Computed values

r²SCAN+rVV10 gives Cs<sub>2</sub>RbInSb<sub>2</sub> (Ibam) a n(In 5p) per atom summed over filled states of 1.9, a n(Sb 5s) per atom summed over filled states of 1.7, an occupied Sb 5s band centre relative to the VBM of -8.04 eV, a n(Sb 5p) per atom summed over filled states of 4.2 and an occupied Sb 5p band centre relative to the VBM of -1.03 eV.

r²SCAN+rVV10 gives Hg2Cd2ZnTe5 (I-4m2) a bulk modulus B of 45 GPa.